First-principles data

r²SCAN predicts that neutral interstitial nitrogen (N_{i}) in Co2Pt5Ni5 [C2/m, no. 12] (relative to the pure elements, supercell of 36 atoms) has an E_f of 1.56 eV. SevenNet-0 (machine-learned potential) gives Ti6ZnAl [Pm-3, no. 200] an average volume per atom of 16.4 Å^3/atom. HSE predicts that a chromium substitutional on niobium (Cr_{Nb}) in HfNb2Mo [P4/mmm, no. 123] (1 out of 16) has a density of electronic states g(E) within roughly 0.4 eV on either side of the Fermi level of 0.889 states/eV per atom. r²SCAN gives Si substituting for Sb (3-fold site) in KV3Sb5 [P6/mmm] (1 in 15) a density of electronic states g(E) within roughly 0.4 eV on either side of the Fermi level of 0.522 states/eV per atom. HSE gives a neutral selenium-on-sulfur antisite (Se_{S}) (next to 2 Cd and 2 Mg) in MgCdSSe [Cm, no. 8] (relative to the pure elements, supercell of 36 atoms) an E_f of 0.18 eV. HSE predicts that Y2NiF8 [C2/m, no. 12] has a shortest interatomic contact of 1.920 angstrom. r²SCAN predicts that CaNiSiGe2 [I4mm] has an average volume per atom of 17.4 Å^3/atom. DFT-LDA gives ZrSn3O8 [I-42m, no. 121] (remark: doubtful: it includes the strain energy of another functional's geometry) a ΔE_mix vs. P42/nmc ZrO2 and P42/nmc SnO2 of -5.842 meV/atom. mBEEF gives the (100) face of B5N4P [I-4, no. 82] (12.1 Å thick film) a calculated direct gap Eg,dir of 1.133 eV. HSE12 gives a film, in (10-10) orientation, of Y6MnSn2 (about 14 Å thick, orientation given in the ordered crystal's axes, with germanium in place of the outermost tin) a work function of 2.69 eV. r2SCAN+SOC predicts that Mo10B4AsP [I422, no. 97] has a ΔHf of -0.37 eV atom⁻¹. r2SCAN+rVV10 predicts that an arsenic substitutional on titanium (As_{Ti}) in TiSi2 [P3212, no. 153] (1 out of 9) has a substitutional energy of 4.27 eV.